Computed values

At the GGA-PBEsol level, a Ga-on-Sn substitution (Ga_Sn) in SnGeSi6 (P-42m) (1/4 substitution) (remark: doubtful) shows a substitution energy of -0.12 eV.
At the GGA-PBE level, Cd substituting for Ga (site 4 of 4) in Ga4Al4P3As5 (Pm) (1 in 8) (remark: doubtful: it includes the strain energy of another functional's geometry) shows a substitution energy of 1.26 eV.
At the GGA-PBEsol level, a Ta-on-Zr substitution (Ta_Zr) (next to 3 C and 3 N) in Zr3CN2 (P-3m1) (1/12 substitution) shows a substitution energy of 1.06 eV.
At the r²SCAN level, a Pb-on-Sb substitution (Pb_Sb) in ullmannite-type PdSbS (1/8 substitution) shows a substitution energy of 0.05 eV.
At the GGA-PBEsol level, a Nb-on-Zr substitution (Nb_Zr) in ZrO2 (zirconium oxide) (P4_2/nmc) (1/8 substitution) shows a substitution energy of 3.32 eV.
According to r²SCAN, Zn substituting for Al in AlTaO4 (Cmmm) (1 in 4) has a substitution energy of 6.05 eV.
At the GGA-PBE level, Fe substituting for Ni (site 1 of 2) in Pt2Ni3 (C2/m) (1 in 18) shows a substitution energy of -0.42 eV.
According to RPBE, a vanadium-on-W substitution in WMo3N4 (tungsten molybdenum nitride) (P-3m1) (1/4 substitution) (remark: doubtful: it includes the strain energy of another functional's geometry) has a substitution energy of -2.04 eV.
At the MACE-MPA-0 (machine-learned potential) level, a Sb-on-Se substitution (Sb_Se) (next to 1 Hg and 3 Mg) in HgMgSe2 (mercury magnesium selenide) (P6_3mc) (1/16 substitution) shows a substitution energy of 2.20 eV.
At the PET-OMat-S+D3(BJ) (machine-learned potential) level, a Sn-on-Al substitution (Sn_Al) (site 2 of 4) in Al4Se3S (P3m1) (1/16 substitution) shows a substitution energy of 1.24 eV.
At the r²SCAN level, a Si-on-Al substitution (Si_Al) in In2AlN3 (indium aluminum nitride) (P3m1) (1/4 substitution) shows a substitution energy of 1.82 eV.
According to GGA-PBE, an O-on-N substitution (O_N) in rock-salt ZrN (1/16 substitution) (remark: doubtful: it includes the strain energy of another functional's geometry) has a substitution energy of -1.27 eV.